First-principles data

| Formula | Case | Theory | Remark | ΔE$_{site}$ relative to the average oxygen site (charge +1) [eV] |
|---|---|---|---|---|
| H_i defect in amorphous In-Sn-Zn oxide, cation ratio In:Sn:Zn = 4:1:1 | average for O sites with 1 In, 2 Sn and 1 Zn nearest neighbors | r2SCAN | a learned potential made the glass; not checked against measurements | 0.44 |
| H_i defect in amorphous In-Al-Zn oxide, cation ratio In:Al:Zn = 3:1:2 | mean over O[1In+2Zn] environments | r2SCAN | a learned potential made the glass; not checked against measurements | -0.44 |